[WC] Al(111), 7.0 Å film (remark: doubtful: it includes the strain energy of another functional's geometry): surface energy = 0.88 J/m2 [measured: Al (Fm-3m): mean surface energy = 1.14 J/m² (at 23-32% of melting temperature, possibly oxidized surface, void annealing)]
[PET-MAD-S 1.6 (machine-learned potential)] In4GaP2As3 (Imm2), (100) surface, 6.4 Å film: surface energy = 0.69 J/m2
[DFT (LDA)] monoclinic ZrO2(010) (P21/c, no. 14), 7.8 Å film: surface energy = 2.78 J/m2 [measured: ZrO2 (monoclinic, P21/c): mean surface energy = 3.4 J/m² (surface enthalpy, anhydrous surface, averaged over facets, calorimetry on nanoparticles)]
[DFT-PBEsol] Si2CGe(11-20) (R3m, no. 160), 5.0 Å film: surface energy = 0.81 J/m2
[PBE+D3(BJ)] LiSbTe2(11-20) (R-3m, no. 166), 4.3 Å film (remark: doubtful: it includes the strain energy of another functional's geometry): surface energy = 0.48 J/m2
[PBEsol+D3(BJ)] In2GaAl3P3As3 (Cm), (010) surface, 18.2 Å film (remark: doubtful: it includes the strain energy of another functional's geometry): surface energy = 1.04 J/m2
[DFT-PBEsol] monoclinic NaOH(010) (P21/m, no. 11), 8.4 Å film: surface energy = 0.43 J/m2
[DFT (LDA)] B20 CoSi(001) (P213, no. 198), 8.9 Å film (remark: doubtful: it includes the strain energy of another functional's geometry): surface energy = 2.37 J/m2